HSE06-D3(BJ)//r²SCAN+rVV10 gives the reaction O-H* + MoOF4 → O-MoOF3* + HF on amorphous SiO2 with 4.1 OH per nm² (1.45 nm² cell) (remark: r2SCAN+rVV10 missed its lab check on barriers; one patch of a glass that a learned potential made; the slab has a lower form) a ΔE‡ (from the adsorbed state) of 0.48 eV and an E_TS − E(separated reactants) of -0.51 eV.